Simulation summary

Task: estimate the r2SCAN+rVV10 result for Ni5GaSe2 (I4/mmm).
Answer: monolayer strain on release from the crystal -0.4 %, layer-to-layer distance in the crystal 9.13 Å and minimum interatomic separation between neighbouring layers 3.68 Å